{"formula": "HfTi3CN3", "sg": "P4/mmm, No. 123", "case": "+3% [110] uniaxial strain", "xc": "DFT-PBEsol", "electronic DOS in a window of about ±0.2 eV centered on the Fermi energy [states/eV per atom]": 0.383, "energy difference ΔE with respect to the unstrained lattice [meV per atom]": 12.71, "stress along the uniaxial loading direction (positive for tension) [GPa]": 12.97}
{"formula": "Mn2Ga2Si", "sg": "P-3m1", "case": "spins ferromagnetic", "xc": "DFT-r2SCAN", "calculated band gap [eV]": 0.00}
{"formula": "InPt5Ge", "sg": "P4/mmm, No. 123", "xc": "DFT (LDA)", "c33 [GPa]": 312.6, "c44 [GPa]": 85.15, "ν (Hill average)": 0.357, "isotropic aggregate VP [km s⁻¹]": 4.403, "transverse sound velocity vt of the polycrystalline aggregate [km s⁻¹]": 2.075, "Debye temperature ΘD from the average sound velocity [K]": 276.5}
{"formula": "Zn4PdPt5", "sg": "P4/mmm, No. 123", "xc": "DFT-PBEsol", "E_f [eV/atom]": -0.46}
{"formula": "Ca4Mn4P4CN3", "sg": "I4mm", "xc": "PBEsol+DMFT", "largest local d moment surviving at long times in the paramagnet [μ_B]": 1.100, "maximum instantaneous local moment of a d shell [μ_B]": 2.136, "quasiparticle mass enhancement": 2.516}
{"formula": "Al2Ga5InP2As6", "sg": "Fmm2, No. 42", "case": "-4.5% equibiaxial strain in (001), other strain components zero", "xc": "DFT-PBEsol", "calculated minimum direct band gap [eV]": 1.111}
{"formula": "AlCrHf4N2", "sg": "P-6m2, No. 187", "xc": "r2SCAN-L", "remark": "doubtful", "volume [Å³ per atom]": 15.1}
{"formula": "La4GeAsTe2", "sg": "P2/m, No. 10", "case": "(010) in-plane biaxial strain of +0.5%", "xc": "DFT-HSE06", "calculated band gap [eV]": 0.00}
{"formula": "C10H15N3S8", "sg": "P1, No. 1", "xc": "r2SCAN+D3(BJ)", "remark": "doubtful", "directional harmonic mean hole mass ⟨1/mh*⟩⁻¹ [mₑ]": 7.295}
{"formula": "CAsF5N2OSe2", "sg": "P2_1/c, No. 14", "xc": "HSE06+D3", "calculated minimum direct band gap [eV]": 3.318}
{"formula": "CuLa3", "sg": "Cmcm, No. 63", "xc": "BEEF-vdW", "electronic DOS in a window of about ±0.2 eV centered on the Fermi energy [states/eV per atom]": 1.290}
{"formula": "AlIrVLi", "sg": "F-43m, No. 216", "case": "lattice fixed to that of LiTaIrAl", "xc": "HISS", "calculated minimum direct band gap [eV]": 1.222}
{"formula": "chalcopyrite copper gallium sulfide", "case": "+1.5% strain along the [100] axis, no transverse cell relaxation", "xc": "DFT-PBEsol", "electron effective mass [mₑ]": 0.12, "observed": "unstrained CuGaS2 (I-42d): electron mass = 0.13 m_e (phase-shift-difference)"}
{"formula": "Cs4NiPtSe4", "sg": "Cm", "xc": "DFT-r2SCAN", "remark": "doubtful: it includes the strain energy of another functional's geometry", "E_f [eV/atom]": -0.97}
{"formula": "MoCrY2CSi2", "sg": "Cm, No. 8", "xc": "PET-OMat-S (machine-learned potential)", "remark": "without LO-TO splitting", "highest Γ-point phonon frequency [cm-1]": 681}
{"formula": "BSe (boron monoselenide)", "sg": "R-3m, No. 166", "case": "under an applied pressure of 4 GPa", "xc": "r2SCAN+D3(BJ)", "directional harmonic mean hole mass ⟨1/mh*⟩⁻¹ [mₑ]": 0.439}
{"formula": "In2B4PSb5", "sg": "P3m1, No. 156", "xc": "vdW-DF-C09", "electronic DOS in a window of about ±0.4 eV centered on the Fermi energy [states/eV per atom]": 0.306}
{"formula": "Ir3CoGe2", "sg": "P3m1, No. 156", "xc": "OFR2", "electronic DOS in a window of about ±0.4 eV centered on the Fermi energy [states/eV per atom]": 0.532, "spin polarization near the Fermi level [%]": -10.56, "largest atomic spin magnetic moment [μ_B]": 1.317}
{"formula": "NbScCa2O6", "sg": "Fm-3m, No. 225", "xc": "DFT-PBEsol", "directional harmonic mean hole mass ⟨1/mh*⟩⁻¹ [mₑ]": 1.264}
{"formula": "Si2H4O2SSe", "sg": "Pc, No. 7", "case": "under an applied pressure of 1 GPa", "xc": "rVV10", "directional harmonic mean hole mass ⟨1/mh*⟩⁻¹ [mₑ]": 4.027}
{"formula": "NbYS4", "sg": "C2/c, No. 15", "xc": "DFT-r2SCAN", "directional harmonic mean hole mass ⟨1/mh*⟩⁻¹ [mₑ]": 0.442}
{"formula": "CaPb2Br6", "sg": "R-3m", "xc": "MS0", "remark": "doubtful: it includes the strain energy of another functional's geometry", "E_f [eV/atom]": -1.40}
{"formula": "Ge2PN3", "sg": "P2_1, No. 4", "xc": "DFT-PBEsol", "absorption edge at α = 10 μm⁻¹ [eV]": 1.669, "reflectance R at λ = 589 nm [%]": 37.06, "refractive index at 589 nm": 3.889, "extinction coefficient at 589 nm": 0.901, "refractive index at 193 nm": 2.081, "extinction coefficient at 193 nm": 1.921}
{"formula": "MoCo3Si5", "sg": "P3m1", "xc": "DFT-r2SCAN", "electronic DOS in a window of about ±0.2 eV centered on the Fermi energy [states/eV per atom]": 0.211}
{"formula": "Ti3YN4", "sg": "P6_3/mmc, No. 194", "xc": "r2SCAN+SOC", "volume [Å³ per atom]": 10.5}
{"formula": "Zr3NbGa2C2", "sg": "P-6m2", "xc": "OFR2", "remark": "doubtful: it includes the strain energy of another functional's geometry", "E_f [eV/atom]": -0.78}
{"formula": "MnLaSbO6", "sg": "P312, No. 149", "case": "under an applied pressure of 9 GPa", "xc": "DFT-HSE06", "remark": "doubtful", "directional harmonic mean hole mass ⟨1/mh*⟩⁻¹ [mₑ]": 2.550}
{"formula": "MnCdGe", "sg": "P4/nmm, No. 129", "xc": "r2SCAN+rVV10", "electronic DOS in a window of about ±0.4 eV centered on the Fermi energy [states/eV per atom]": 0.505, "largest atomic spin magnetic moment [μ_B]": 3.656}
{"formula": "Y3Pd2Al", "sg": "P4/mmm", "xc": "DFT-PBEsol", "electronic DOS in a window of about ±0.2 eV centered on the Fermi energy [states/eV per atom]": 0.640}
{"formula": "Al2Ir2FeMnNb2", "sg": "P-4m2, No. 115", "case": "(001) in-plane biaxial strain of +1.5%", "xc": "DFT (LDA)", "volume [Å³ per atom]": 13.8}
{"formula": "MnIr", "sg": "P4/mmm, No. 123", "case": "(001) in-plane biaxial strain of +0.5%", "xc": "DFT (LDA)", "magnetic moment [Bohr magnetons per atom]": 0.00}
{"formula": "Cu3ZnMg2Sr2Si4", "sg": "Cm, No. 8", "xc": "PET-OMat-S (machine-learned potential)", "E_f [eV/atom]": -0.28}